First-principles data

Ti₃AlC(001)/m-HfO₂(001)/Ti₃AlC(001) stack, Al atom (bonded to 8 Ti at 2.69 to 2.86 Å and 1 Hf at 3.00 Å; in the electrode's outer plane) in a stack / r2SCAN ΔSCF (remark: atoms' shifts narrowly missed their lab check; one small model of the interface; the stack's own moments are left out; the frozen core made Al's shifts 12% off in test molecules) / XPS binding-energy shift of Al 2p referenced to the average line in the electrode's interior -0.52 eV